DFT results

1. Y2Pd4InSn3 (P-4m2): r²SCAN average net Bader charge per Y atom 1.77 e, average net Bader charge per Pd atom -1.00 e, average net Bader charge per In atom 0.27 e, average net Bader charge per Sn atom 0.06 e
2. tetragonal Cu₃Si (I4/mmm, #139): r²SCAN Drude plasma energy ħΩ_p 7.19 eV, root mean square (RMS) electron velocity on the Fermi surface 9.49 ×10⁵ m/s, ρ·λ 9.66 ×10⁻¹⁶ Ω m², ωp,min 6.62 eV, max. plasma freq. 7.46 eV, resistivity × MFP along the best axis 9.24 ×10⁻¹⁶ Ω m²